Q: What does PW6B95-D3(BJ)//ωB97X-D3(BJ) give for the gas-phase protolysis Ti(CH3)Cl3 + HCl → TiCl4 + CH4 (remark: the same calculation in ωB97M-V missed its lab check on transition metals' reaction enthalpies)?
A: The ΔH_rxn at 298 K is -160.3 kJ mol⁻¹.

Task: estimate the ωB97M-V//PBE0-D3(BJ) result for the gas-phase reaction Al(iPr-amd)Cl2 → Al(CH3CH(CH3)NC(CH3)NCHCH3)Cl2 + CH3 (iPr-amd: N,N'-diisopropylacetamidinate) (remark: not checked against measurements).
Answer: enthalpy of reaction at 298 K 330.6 kJ mol⁻¹

Task: estimate the r²SCAN-D4//ωB97X-D3(BJ) result for the gas-phase reaction Al(CH3)3 + cyclo[CH2SiH2CH2SiH2] → Al(CH2SiH2CH2SiH2CH3)(CH3)2 (second reactant: a molecular model of a carbosilane ring of two Si; surface modeled: a low-k organosilicate) (remark: not checked against measurements; the new group bends back onto the metal, which a surface may not allow).
Answer: ΔH_rxn at 298 K -119.1 kJ mol⁻¹

Q: What does r²SCAN-D4//ωB97X-D3(BJ) give for SiHCl3 + SiH2 → SiH2ClSiHCl2 (insertion, gas phase)?
A: The ΔH_rxn at 298 K is -237.9 kJ mol⁻¹.

Q: What does RPBE//PBE0-D3(BJ) give for the gas-phase reaction CH3CHCCCH2 → CH2CCCH + CH3 (remark: not checked against measurements)?
A: The enthalpy of reaction at 298 K is 320.9 kJ mol⁻¹.

Task: estimate the PBE0-D3(BJ) result for the gas-phase reaction Ge(OiPr)4 → Ge(OH)(OiPr)3 + propene (remark: not checked against measurements).
Answer: enthalpy of reaction at 298 K 71.2 kJ mol⁻¹ and ΔS_rxn at 298 K and 1 bar 200 J/(mol K)

Task: estimate the optB88-vdW//PBE0-D3(BJ) result for the gas-phase reaction Al(CH3)F2 → AlF + CH3F (remark: not checked against measurements).
Answer: enthalpy of reaction at 298 K 317.8 kJ mol⁻¹

Task: estimate the ωB97M-V//ωB97X-D3(BJ) result for the gas-phase ligand exchange Ti(N(CH3)2)4 + BH3 → TiH(N(CH3)2)3 + BH2N(CH3)2 (remark: not checked against measurements).
Answer: ΔH_rxn at 298 K -77.2 kJ mol⁻¹, free enthalpy of reaction Δ_rG at 100 °C and 1 bar -81.0 kJ mol⁻¹, free enthalpy of reaction Δ_rG at 200 °C and 1 bar -83.1 kJ mol⁻¹, free enthalpy of reaction Δ_rG at 300 °C and 1 bar -85.3 kJ mol⁻¹ and free enthalpy of reaction Δ_rG at 400 °C and 1 bar -87.7 kJ mol⁻¹

Q: What does rev-vdW-DF2//PBE0-D3(BJ) give for the gas-phase reaction CH2CHCHCCH2 → CH2CHCHCCH + H?
A: The enthalpy of reaction at 298 K is 351.4 kJ mol⁻¹.

Task: estimate the ωB97M-V//PBE0-D3(BJ) result for the gas-phase reaction AlHF2 → AlF + HF (remark: this method missed its lab check).
Answer: enthalpy of reaction at 298 K 222.1 kJ mol⁻¹

Task: estimate the r²SCAN-D4//PBE0-D3(BJ) result for the gas-phase reaction Ir(acac)(CO)2 + NH3 → Ir(NH2)(CO)2 + Hacac (acac: acetylacetonato) (remark: not checked against measurements).
Answer: enthalpy of reaction at 298 K 129.1 kJ mol⁻¹

Q: What does PBE0-D3(BJ)//ωB97X-D3(BJ) give for the gas-phase reaction HfCl4 + SiH3OSiOSiH3 → Hf(SiCl(OSiH3)2)Cl3 (second reactant: a molecular model of a twofold Si, which is a silylene; surface modeled: silica) (remark: not checked against measurements)?
A: The ΔH_rxn at 298 K is -53.4 kJ mol⁻¹.